{"formula": "amorphous oxide with a metal composition of In:Ga:Zn = 1:1:2", "case": "O atom (bonded to 1 In, 1 Ga and 2 Zn; 3.06 Å from the defect) at an O vacancy (charge 0; the missing O was bonded to 2 In and 2 Zn; nearest metals Zn at 1.7 Å, In at 2.2 Å, In at 2.6 Å, Zn at 3.0 Å and Ga at 3.1 Å)", "xc": "HSE06 on r²SCAN geometries", "remark": "such values missed their lab check; a learned potential made the glass", "quadrupole coupling C_Q of ¹⁷O [MHz]": 3.95}
{"formula": "amorphous GaZnO_x (Ga/Zn = 1/5)", "case": "O atom (bonded to 4 Zn; 3.96 Å from the defect) at interstitial H (charge +1; as a hydroxyl; nearest metals Zn at 2.4 Å, Zn at 2.6 Å, Zn at 2.6 Å, Zn at 3.0 Å and Ga at 3.0 Å)", "xc": "HSE06 on r²SCAN geometries", "remark": "such values missed their lab check; a learned potential made the glass", "quadrupole coupling C_Q of ¹⁷O [MHz]": -1.49}
{"formula": "amorphous InGaZnO4", "case": "O atom (bonded to 1 In and 2 Ga; 3.22 Å from the defect) at interstitial H (charge +1; as a hydroxyl; nearest metals In at 2.5 Å, In at 2.7 Å, Ga at 2.7 Å, Ga at 2.9 Å and In at 3.1 Å)", "xc": "HSE06 on r²SCAN geometries", "remark": "such values missed their lab check; a learned potential made the glass", "quadrupole coupling C_Q of ¹⁷O [MHz]": 5.80}
{"formula": "amorphous oxide with a metal composition of In:Ga:Zn = 10:1:1", "case": "O atom (bonded to 3 In at 2.07 to 2.08 Å), sample 2, generated by quenching, no defect introduced", "xc": "r²SCAN with semicore states", "remark": "such values missed their lab check; a learned potential made the glass", "quadrupole coupling C_Q of ¹⁷O [MHz]": 5.68}
{"formula": "amorphous In-Ga-Zn oxide (In:Ga:Zn = 5:1:3)", "case": "O atom (bonded to 3 In; to 3 In and 1 Zn without the defect; 1.94 Å from the defect) at an O vacancy (charge +2; the missing O was bonded to 3 In and 1 Zn; nearest metals Zn at 2.1 Å, In at 2.5 Å, In at 2.8 Å, In at 2.9 Å and Zn at 3.2 Å)", "xc": "r²SCAN", "remark": "such values missed their lab check; a learned potential made the glass; includes a lasting rearrangement of the glass", "quadrupole coupling C_Q of ¹⁷O [MHz]": 5.60, "field-gradient asymmetry η": 0.12}
{"formula": "amorphous oxide with a metal composition of In:Ga:Zn = 2:1:3", "case": "O atom (bonded to 4 In at 2.09 to 2.52 Å), sample 1, generated by quenching, no defect introduced", "xc": "HSE06 on r²SCAN geometries", "remark": "such values missed their lab check; a learned potential made the glass", "quadrupole coupling C_Q of ¹⁷O [MHz]": 1.83}
{"formula": "amorphous InZnO_x (In/Zn = 1/1)", "case": "O atom (bonded to 3 In and 1 Zn; 3.21 Å from the defect) at an O vacancy (charge +2; the missing O was bonded to 4 In; nearest metals In at 2.1 Å, In at 2.3 Å, In at 2.3 Å, In at 2.6 Å and Zn at 3.0 Å)", "xc": "r²SCAN", "remark": "such values missed their lab check; a learned potential made the glass; the sign means little, as η is near 1", "quadrupole coupling C_Q of ¹⁷O [MHz]": -1.78, "field-gradient asymmetry η": 0.98}
{"formula": "amorphous oxide with a metal composition of In:Ga:Zn = 3:1:2", "case": "O atom (bonded to 1 In and 3 Zn; 3.78 Å from the defect) at interstitial H (charge -1; as H on metal; nearest metals Ga at 1.6 Å, In at 2.2 Å, Zn at 3.2 Å, Zn at 3.3 Å and Zn at 3.3 Å)", "xc": "r²SCAN", "remark": "such values missed their lab check; a learned potential made the glass; usually not the lowest form at this charge; the sign means little, as η is near 1", "quadrupole coupling C_Q of ¹⁷O [MHz]": 2.91, "field-gradient asymmetry η": 0.94}
{"formula": "amorphous InZnO_x (In/Zn = 1/3)", "case": "O atom (bonded to 2 In and 2 Zn at 1.97 to 2.24 Å), sample 4, generated by quenching, no defect introduced", "xc": "r²SCAN with semicore states", "remark": "such values missed their lab check; a learned potential made the glass", "quadrupole coupling C_Q of ¹⁷O [MHz]": -2.22}
{"formula": "amorphous Ga2O3", "case": "O atom (bonded to 3 Ga; 3.20 Å from the defect) at interstitial H (charge -1; as a hydroxyl; nearest metals Ga at 2.4 Å, Ga at 2.4 Å, Ga at 2.8 Å, Ga at 3.0 Å and Ga at 3.3 Å)", "xc": "r²SCAN", "remark": "such values missed their lab check; a learned potential made the glass; metals trap two of the electrons, and in HSE06 such forms are almost never as stable as charge +1; includes a lasting rearrangement of the glass", "quadrupole coupling C_Q of ¹⁷O [MHz]": 5.49, "field-gradient asymmetry η": 0.58}
{"formula": "amorphous oxide with a metal composition of In:Ga:Zn = 2:1:1", "case": "O atom (bonded to 2 In and 1 Ga at 1.86 to 2.08 Å), sample 1, generated by quenching, no defect introduced", "xc": "LAK on r²SCAN geometries", "remark": "such values missed their lab check; a learned potential made the glass", "quadrupole coupling C_Q of ¹⁷O [MHz]": 3.88}
{"formula": "amorphous In-Ga-Zn oxide (In:Ga:Zn = 2:1:2)", "case": "O atom (bonded to 2 In and 1 Ga; 3.29 Å from the defect) at an O vacancy holding one H (charge -1; as H on metal; the missing O was bonded to 2 In, 1 Ga and 1 Zn; nearest metals Zn at 1.9 Å, In at 2.0 Å, In at 2.5 Å, Ga at 2.6 Å and Zn at 3.2 Å)", "xc": "HSE06 on r²SCAN geometries", "remark": "such values missed their lab check; a learned potential made the glass; metals trap two of the electrons, and in HSE06 such forms are almost never as stable as charge +1", "quadrupole coupling C_Q of ¹⁷O [MHz]": 4.54}
{"formula": "amorphous oxide with a metal composition of In:Ga:Zn = 2:2:1", "case": "O atom (bonded to 2 In and 1 Zn; 3.74 Å from the defect) at interstitial H (charge +1; as a hydroxyl; nearest metals Ga at 2.5 Å, Zn at 2.6 Å, In at 2.8 Å, In at 2.8 Å and In at 3.0 Å)", "xc": "r²SCAN", "remark": "such values missed their lab check; a learned potential made the glass", "quadrupole coupling C_Q of ¹⁷O [MHz]": 5.75, "field-gradient asymmetry η": 0.39}
{"formula": "amorphous InZnO_x (In/Zn = 2/1)", "case": "O atom (bonded to 2 In and 2 Zn; 2.79 Å from the defect) at interstitial H (charge -1; as H on metal; nearest metals Zn at 1.6 Å, Zn at 1.7 Å, In at 3.0 Å, Zn at 3.3 Å and In at 3.4 Å)", "xc": "HSE06 on r²SCAN geometries", "remark": "such values missed their lab check; a learned potential made the glass; usually not the lowest form at this charge", "quadrupole coupling C_Q of ¹⁷O [MHz]": 0.70}
{"formula": "amorphous In2O3", "case": "O atom (neighbours In at 2.06 Å (which has 6 O), In at 2.09 Å (5 O), In at 2.09 Å (5 O); 2.43 Å from the defect) at an O vacancy holding two H (charge 0; as two H on metals; the missing O was bonded to 4 In; nearest metals In at 1.8 Å, In at 2.4 Å, In at 2.5 Å, In at 3.1 Å and In at 3.7 Å)", "xc": "r²SCAN", "remark": "such values missed their lab check; a learned potential made the glass; the sign means little, as η is near 1", "quadrupole coupling C_Q of ¹⁷O [MHz]": 3.31, "field-gradient asymmetry η": 0.90}
{"formula": "amorphous In-Ga-Zn oxide (In:Ga:Zn = 4:2:3)", "case": "O atom (bonded to 3 In at 2.07 to 2.14 Å), defect-free, quenched sample 3", "xc": "LAK on r²SCAN geometries", "remark": "such values missed their lab check; a learned potential made the glass", "quadrupole coupling C_Q of ¹⁷O [MHz]": 3.00}
{"formula": "amorphous In-Ga oxide (In:Ga = 2:1)", "case": "O atom (bonded to 3 In and 1 Ga; 2.41 Å from the defect) at interstitial H (charge -1; as H on metal; nearest metals In at 1.8 Å, In at 2.2 Å, Ga at 2.3 Å, In at 2.6 Å and Ga at 3.5 Å)", "xc": "r²SCAN", "remark": "such values missed their lab check; a learned potential made the glass; usually not the lowest form at this charge", "quadrupole coupling C_Q of ¹⁷O [MHz]": 1.51, "field-gradient asymmetry η": 0.80}
{"formula": "amorphous oxide with a metal composition of In:Ga:Zn = 3:1:1", "case": "O atom (bonded to 3 In and 1 Ga; 3.29 Å from the defect) at an O vacancy holding one H (charge +1; as H on metal; the missing O was bonded to 2 In and 2 Zn; nearest metals Zn at 2.0 Å, In at 2.1 Å, In at 2.4 Å, Zn at 2.6 Å and Zn at 3.1 Å)", "xc": "HSE06 on r²SCAN geometries", "remark": "such values missed their lab check; a learned potential made the glass; the sign means little, as η is near 1", "quadrupole coupling C_Q of ¹⁷O [MHz]": -1.42}
{"formula": "amorphous InGaO_x (In/Ga = 1/2)", "case": "O atom (bonded to 2 In and 1 Ga; to 3 In and 1 Ga without the defect; 2.26 Å from the defect) at an O vacancy (charge +2; the missing O was bonded to 1 In and 2 Ga; nearest metals Ga at 2.1 Å, In at 2.1 Å, Ga at 2.2 Å, Ga at 2.6 Å and Ga at 3.4 Å)", "xc": "HSE06 on r²SCAN geometries", "remark": "such values missed their lab check; a learned potential made the glass; includes a lasting rearrangement of the glass", "quadrupole coupling C_Q of ¹⁷O [MHz]": 3.82}
{"formula": "amorphous InZnO_x (In/Zn = 1/2)", "case": "O atom (bonded to 3 In and 1 Zn; 2.84 Å from the defect) at an O vacancy holding one H (charge +1; as H on metal; the missing O was bonded to 3 In and 1 Zn; nearest metals Zn at 2.1 Å, In at 2.1 Å, In at 2.6 Å, In at 3.1 Å and In at 3.2 Å)", "xc": "r²SCAN", "remark": "such values missed their lab check; a learned potential made the glass", "quadrupole coupling C_Q of ¹⁷O [MHz]": -1.91, "field-gradient asymmetry η": 0.17}
{"formula": "amorphous InZnO_x (In/Zn = 5/1)", "case": "O atom (bonded to 4 In at 2.11 to 2.25 Å), sample 2, generated by quenching, no defect introduced", "xc": "r²SCAN", "remark": "such values missed their lab check; a learned potential made the glass", "quadrupole coupling C_Q of ¹⁷O [MHz]": 1.46, "field-gradient asymmetry η": 0.58}
{"formula": "amorphous InGaO_x (In/Ga = 1/5)", "case": "O atom (bonded to 3 Ga; 3.36 Å from the defect) at an O vacancy (charge 0; the missing O was bonded to 3 Ga; nearest metals Ga at 1.4 Å, Ga at 1.5 Å, Ga at 2.3 Å, Ga at 2.7 Å and Ga at 3.4 Å)", "xc": "HSE06 on r²SCAN geometries", "remark": "such values missed their lab check; a learned potential made the glass; includes a lasting rearrangement of the glass; the sign means little, as η is near 1", "quadrupole coupling C_Q of ¹⁷O [MHz]": 5.45}
{"formula": "amorphous GaZnO_x (Ga/Zn = 2/1)", "case": "O atom (bonded to 2 Ga and 1 Zn; 2.53 Å from the defect) at an O vacancy holding two H (charge +2; as one H on metal and a hydroxyl; the missing O was bonded to 3 Ga; nearest metals Ga at 1.6 Å, Ga at 2.0 Å, Ga at 2.3 Å, Zn at 3.1 Å and Ga at 3.2 Å)", "xc": "LAK on r²SCAN geometries", "remark": "such values missed their lab check; a learned potential made the glass", "quadrupole coupling C_Q of ¹⁷O [MHz]": 5.35}
{"formula": "amorphous oxide with a metal composition of In:Ga:Zn = 1:3:2", "case": "O atom (bonded to 2 Ga and 1 Zn; 3.53 Å from the defect) at interstitial H (charge +1; as a hydroxyl; nearest metals Ga at 2.4 Å, Zn at 2.5 Å, Ga at 2.9 Å, In at 3.0 Å and In at 3.0 Å)", "xc": "r²SCAN", "remark": "such values missed their lab check; a learned potential made the glass", "quadrupole coupling C_Q of ¹⁷O [MHz]": 5.98, "field-gradient asymmetry η": 0.49}